Computed values

r2SCAN+SOC gives a (110) slab of TaNbVW [#216] (11.2 Å thin film) an E_surf of 2.68 J m⁻². rMGGAC predicts that a (110) slab of MgLa2Al [#225] (13.5 Å thin film) has a work function φ of 3.34 eV.